## iron cobaltite (Imma)
r2SCAN+U results
maximum phonon frequency: 682 cm^-1
centroid of the phonon DOS: 386 cm^-1
Debye temperature Θ_D based on the mean phonon frequency ⟨ω⟩: 740 K
largest frequency gap in the phonon band structure: 0 cm^-1
zero-point vibrational energy: 71.7 meV atom⁻¹
constant-volume specific heat capacity at 298 K: 0.544 J/(g K)

## SrCu(OH)₄·H₂O (P2/c)
r2SCAN meta-GGA results
maximum phonon frequency: 3787 cm^-1
frequency of the highest longitudinal optical (LO) mode at the Γ point: 3787 cm^-1
centroid of the phonon DOS: 941 cm^-1
Debye temperature Θ_D based on the mean phonon frequency ⟨ω⟩: 1805 K
largest frequency gap in the phonon band structure: 1641 cm^-1
zero-point vibrational energy: 175.0 meV atom⁻¹

## Ba₂LuBiO₆ (R3̄)
r2SCAN meta-GGA results
maximum phonon frequency: 689 cm^-1
centroid of the phonon DOS: 261 cm^-1
Debye temperature Θ_D based on the mean phonon frequency ⟨ω⟩: 501 K
largest frequency gap in the phonon band structure: 128 cm^-1
zero-point vibrational energy: 48.6 meV atom⁻¹
constant-volume specific heat capacity at 298 K: 0.281 J/(g K)

## Cr₂SnTeO₈ (Cmmm)
r2SCAN+U results
maximum phonon frequency: 801 cm^-1
centroid of the phonon DOS: 417 cm^-1
Debye temperature Θ_D based on the mean phonon frequency ⟨ω⟩: 800 K
largest frequency gap in the phonon band structure: 53 cm^-1
zero-point vibrational energy: 77.5 meV atom⁻¹
constant-volume specific heat capacity at 298 K: 0.444 J/(g K)

## Ag₆MnF₁₂ (R3̄)
r2SCAN+U results
remark: may be too low, without LO-TO splitting
maximum phonon frequency: 575 cm^-1

## alpha-yttrium pyrosilicate
r2SCAN meta-GGA results
maximum phonon frequency: 1082 cm^-1
frequency of the highest longitudinal optical (LO) mode at the Γ point: 1082 cm^-1
centroid of the phonon DOS: 454 cm^-1
Debye temperature Θ_D based on the mean phonon frequency ⟨ω⟩: 870 K
largest frequency gap in the phonon band structure: 92 cm^-1
zero-point vibrational energy: 84.4 meV atom⁻¹

## CaYAgTe₃ (Pnma)
r2SCAN+rVV10 results
maximum phonon frequency: 202 cm^-1
frequency of the highest longitudinal optical (LO) mode at the Γ point: 202 cm^-1
centroid of the phonon DOS: 109 cm^-1
Debye temperature Θ_D based on the mean phonon frequency ⟨ω⟩: 209 K
largest frequency gap in the phonon band structure: 0 cm^-1
zero-point vibrational energy: 20.3 meV atom⁻¹

## CaY₂ZrN₄ (P2/m)
r2SCAN meta-GGA results
remark: has imaginary modes; may be too low, without LO-TO splitting
maximum phonon frequency: 629 cm^-1

## Ba₂CuO₂F (R3̄m)
r2SCAN meta-GGA results
maximum phonon frequency: 683 cm^-1
frequency of the highest longitudinal optical (LO) mode at the Γ point: 683 cm^-1
centroid of the phonon DOS: 209 cm^-1
Debye temperature Θ_D based on the mean phonon frequency ⟨ω⟩: 401 K
largest frequency gap in the phonon band structure: 187 cm^-1
zero-point vibrational energy: 38.9 meV atom⁻¹

## Ca₃BiAs (Pmmn)
r2SCAN+rVV10 results
maximum phonon frequency: 256 cm^-1
centroid of the phonon DOS: 136 cm^-1
Debye temperature Θ_D based on the mean phonon frequency ⟨ω⟩: 260 K
largest frequency gap in the phonon band structure: 0 cm^-1
zero-point vibrational energy: 25.2 meV atom⁻¹
constant-volume specific heat capacity at 298 K: 0.296 J/(g K)

## diborane(6) (P2₁/c)
r2SCAN+rVV10 results
maximum phonon frequency: 2701 cm^-1
frequency of the highest longitudinal optical (LO) mode at the Γ point: 2701 cm^-1
centroid of the phonon DOS: 1173 cm^-1
Debye temperature Θ_D based on the mean phonon frequency ⟨ω⟩: 2249 K
largest frequency gap in the phonon band structure: 487 cm^-1
zero-point vibrational energy: 218.1 meV atom⁻¹

## rubidium selenate (Pnma)
r2SCAN meta-GGA results
maximum phonon frequency: 909 cm^-1
frequency of the highest longitudinal optical (LO) mode at the Γ point: 909 cm^-1
centroid of the phonon DOS: 302 cm^-1
Debye temperature Θ_D based on the mean phonon frequency ⟨ω⟩: 579 K
largest frequency gap in the phonon band structure: 405 cm^-1
zero-point vibrational energy: 56.1 meV atom⁻¹

## YGaSi (Imma)
r2SCAN meta-GGA results
maximum phonon frequency: 440 cm^-1
centroid of the phonon DOS: 197 cm^-1
Debye temperature Θ_D based on the mean phonon frequency ⟨ω⟩: 378 K
largest frequency gap in the phonon band structure: 59 cm^-1
zero-point vibrational energy: 36.7 meV atom⁻¹
constant-volume specific heat capacity at 298 K: 0.366 J/(g K)

## NiPd₂Te₂ (Ibam)
r2SCAN meta-GGA results
maximum phonon frequency: 261 cm^-1
centroid of the phonon DOS: 123 cm^-1
Debye temperature Θ_D based on the mean phonon frequency ⟨ω⟩: 236 K
largest frequency gap in the phonon band structure: 0 cm^-1
zero-point vibrational energy: 22.9 meV atom⁻¹
constant-volume specific heat capacity at 298 K: 0.229 J/(g K)

## Ba₄La₂RuSbO₁₂ (C2/m)
r2SCAN meta-GGA results
maximum phonon frequency: 731 cm^-1
centroid of the phonon DOS: 274 cm^-1
Debye temperature Θ_D based on the mean phonon frequency ⟨ω⟩: 525 K
largest frequency gap in the phonon band structure: 66 cm^-1
zero-point vibrational energy: 50.9 meV atom⁻¹
constant-volume specific heat capacity at 298 K: 0.336 J/(g K)

## Ba3Ir2H12 (P-3m1)
r2SCAN meta-GGA results
maximum phonon frequency: 2059 cm^-1
centroid of the phonon DOS: 812 cm^-1
Debye temperature Θ_D based on the mean phonon frequency ⟨ω⟩: 1558 K
largest frequency gap in the phonon band structure: 680 cm^-1
zero-point vibrational energy: 151.0 meV atom⁻¹
constant-volume specific heat capacity at 298 K: 0.251 J/(g K)